{"formula": "K₂SiF₆ (111) deposited on Rb₂Se (111)", "xc": "r2SCAN+rVV10 with HSE06 band edges", "valence band discontinuity ΔE_v (positive if higher in K₂SiF₆) [eV]": -6.32, "conduction band discontinuity ΔE_c (positive if higher in K₂SiF₆) [eV]": 1.25}
{"formula": "CuAlTe₂ (001) deposited on InP (100), coincidence cell 2", "xc": "r2SCAN+rVV10 with HSE06 band edges", "remark": "not checked against measurements", "valence band discontinuity ΔE_v (positive if higher in CuAlTe₂) [eV]": 0.72, "conduction band discontinuity ΔE_c (positive if higher in CuAlTe₂) [eV]": 1.45}
{"formula": "VIr3 on GaN(10-10)", "xc": "r2SCAN with HSE06 band edges", "remark": "this method failed its lab check", "Schottky barrier Φ_n [eV]": 1.03, "Schottky barrier Φ_p [eV]": 2.12}
{"formula": "GaP (110) covered by La₃TaO₇ (001)", "xc": "r2SCAN+rVV10", "work of separation [J m-2]": 1.32, "minimum interfacial distance [Å]": 1.94, "interface dipole barrier [eV]": -2.12}
{"formula": "Sb on a Si (100) substrate", "expt.": "Sb on Si: Schottky barrier for electrons 0.3 eV (100 to 200 K, n-type, polycrystalline contact, (111) and (100) faces, C-V), Schottky barrier for holes 0.19 eV (single crystal, (100) face, p-type Si, Sb thickness in monolayer regime, synchrotron core-level spectroscopy)", "xc": "r2SCAN with HSE06 band edges", "Schottky barrier Φ_n [eV]": 0.23, "Schottky barrier Φ_p [eV]": 0.89}
{"formula": "InS (100) covered by Si₃Ge (112) [diamond structure (110)]", "xc": "r2SCAN+rVV10", "work of separation [J m-2]": 1.13, "minimum interfacial distance [Å]": 2.17, "interface dipole barrier [eV]": -0.43}
{"formula": "a-Lu₀.₆Sc₀.₄O₁.₅/4H-SiC interface", "xc": "dielectric-dependent PBE0", "remark": "a learned potential made the glass", "theoretical E_g (insulator) [eV]": 5.763}
{"formula": "In₀.₆₂₅Ga₀.₃₇₅As₀.₃₁₂₅Sb₀.₆₈₇₅/In₀.₁₂₅Al₀.₈₇₅As₀.₁₂₅Sb₀.₈₇₅ heterojunction, (001) orientation, at the in-plane lattice constant of InAs", "xc": "HSE06 with spin–orbit coupling", "conduction band discontinuity ΔE_c (positive if higher in In₀.₁₂₅Al₀.₈₇₅As₀.₁₂₅Sb₀.₈₇₅) [eV]": 0.859, "valence band discontinuity ΔE_v (positive if higher in In₀.₆₂₅Ga₀.₃₇₅As₀.₃₁₂₅Sb₀.₆₈₇₅) [eV]": 0.359, "theoretical band gap of In₀.₆₂₅Ga₀.₃₇₅As₀.₃₁₂₅Sb₀.₆₈₇₅ [eV]": 0.191, "theoretical band gap of In₀.₁₂₅Al₀.₈₇₅As₀.₁₂₅Sb₀.₈₇₅ [eV]": 1.408}
{"formula": "In₂S₃ (001) covered by Ho (10-10)", "xc": "r2SCAN+rVV10", "remark": "this method failed a lab check: work of separation", "work of separation [J m-2]": 3.04}
{"formula": "ZrS₃ (001) covered by V₂C (110)", "xc": "r2SCAN+rVV10", "minimum interfacial distance [Å]": 2.21, "interface dipole barrier [eV]": -0.84}
{"formula": "crystalline Nb₃W/a-HfSiO₄ interface, with 7 interfacial O atoms per nm²", "xc": "r²SCAN", "remark": "a learned potential made the glass", "Φ_m of the separated electrode [eV]": 4.978, "work per unit area to separate the interface without relaxation [J m-2]": 1.815}
{"formula": "a-Be₀.₉Mg₀.₁O/GaN interface", "xc": "r²SCAN", "remark": "a learned potential made the glass", "insulator density [g/cc]": 2.426, "ε_inf (insulator)": 2.646}